Neutral interstitial Pt (Pt_i) in Zn2Pt2Ba (I4/mmm, #139) (25-atom supercell, referenced to the pure elements) was studied in r²SCAN, where its formation enthalpy equals 1.10 eV. Within r²SCAN, SnMg2Ge2O8 (C2/m, #12) (remark: doubtful: the cell and its end members may not have kept one structure) is found to have a ΔE_mix vs. C2/m Mg2Ge3O8 and C2/m Mg2Sn3O8 of 23.25 meV per atom. Within PET-OMat-S (machine-learned potential), AlGa2In2N5 (C2, #5) is found to have an E_form of -0.45 eV atom⁻¹. A neutral Zn interstitial in Ba4Zn4N (I4/mmm) (36-atom cell) was studied in r²SCAN, where its greatest distance moved by any host atom equals 0.893 Å. A15 AlMo3 was studied in r²SCAN, where its a equals 4.951 Å. When it is measured, a = 4.95 Å (A15). A neutral Ba vacancy (7-fold site) in Ba4Zn3 (R-3m) (28-atom cell, Zn-rich) was studied in GGA-PBEsol, where its formation enthalpy equals 1.42 eV. Within r2SCAN+D3(BJ), a (111) slab of In2Pd (Fm-3m, #225) (film thickness 7.3 Å) (remark: doubtful) is found to have a vacuum work function of 4.19 eV. A (100) slab of FeLaCN (P4/nmm, #129) (film thickness 3.6 Å) was studied in HSE (remark: doubtful: it includes the strain energy of another functional's geometry), where its surface energy γ equals 1.67 J m-2. The (100) surface of SrAl2Te4 (I422) (8.2 Å film) was studied in TASK, where its CBM depth below vacuum equals 2.54 eV. Within r2SCAN-L, SrAl4Ga2 (Pmm2) is found to have a calculated E_g of 0.00 eV. Cd substituting for Ga in orthorhombic Ga2Se3 (Imm2) (1 in 18) was studied in r²SCAN, where its substitutional energy equals 0.67 eV. A (11-20) slab of Al3GaAs2Sb2 (P3m1, #156) (film thickness 10.4 Å) was studied in LDA, where its CBM depth below vacuum equals 4.05 eV. Within HSE, a neutral Ir-on-Rh antisite defect (Ir_Rh) in Rh3Ir3Pu2B4 (P6/mmm, #191) (24-atom supercell, referenced to the pure elements) (remark: doubtful: it includes the strain energy of another functional's geometry) is found to have a formation enthalpy of -0.23 eV. Within r2SCAN+SOC, a neutral missing Sn atom (V_Sn) (site 3 of 3) in Sn3Pb4S4Se3 (Cm, #8) (42-atom supercell, referenced to the pure elements) (remark: doubtful: it includes the strain energy of another functional's geometry) is found to have a formation enthalpy of 0.76 eV. A (11-20) slab of InSbO3 (R3m, #160) (film thickness 11.9 Å) was studied in TASK (remark: doubtful: the cells may differ in a second way, such as a distortion that only some of them made, so their differences needn't come from the stated change), where its ionization potential (IP) equals 6.84 eV. Within GGA-PBEsol, Cd4Rb2Cs2SbAs3 (I4mm, #107) is found to have a Hill shear modulus of 12.76 GPa, a Hill Young's modulus E_H of 31.85 GPa, a highest zone-center phonon frequency of the computed cell of 164.4 1/cm, a ΔE_mix vs. P4mm CsRbCd2Sb2 and P4mm CsRbCd2As2 of 9.937 meV per atom, a Poisson's ratio (Voigt–Reuss–Hill average) of 0.248 and a longitudinal wave velocity of the polycrystalline aggregate of 2.629 km/s.